Calculations on a free-standing (110) film of 12 cation layers cut from anatase (I41/amd) TiO2 (with 3 H2O taken up on each face per 25 Å² cell) with r2SCAN+rVV10 (remark: not checked against measurements; some molecules are loosely bound and turn easily; sensitive to the arrangement of H) yield a mean bond distance from O to its 2 nearest-neighbor cations at the surface where the vacuum level is lower of 1.86 Å, a mean Bader (AIM) charge per O atom bonded to 2 cations at the face whose vacuum level lies lower of -1.11 e, an average bond length d of OH with 1 cation neighbor on the lower-vacuum-level side of 1.94 Å, a mean Bader charge on OH coordinated to 1 cation on the lower-vacuum-level side of -0.62 e, an average bond length of OH bonded to 2 cations on the surface with the lower vacuum level of 2.03 Å and an average Bader charge q(OH) at sites with 2 nearest-neighbour cations on the face of lower vacuum level of -0.62 e. With r2SCAN+rVV10, we obtain for a free-standing (011) slab of monoclinic (P21/c) Hf$_{0.5}$Zr$_{0.5}$O$_{2}$ with 8 cation layers (ordered in alternate Hf and Zr planes, surface peroxide formed by adding 1 O per face to a 38 Å² cell) (remark: not checked against measurements) a mean bond distance from O to its 2 nearest-neighbor cations at the surface where the vacuum level is lower of 1.97 Å, a mean Bader (AIM) charge per O atom bonded to 2 cations at the face whose vacuum level lies lower of -1.20 e, a mean bond distance from O to its 3 nearest-neighbor cations at the surface where the vacuum level is lower of 2.10 Å, a mean Bader (AIM) charge per O atom bonded to 3 cations at the face whose vacuum level lies lower of -1.31 e, a mean bond length of peroxide O bound to 1 cation (at the face with the lower vacuum level) of 2.05 Å and a mean Bader charge of peroxide O bound to 1 cation (at the face with the lower vacuum level) of -0.61 e.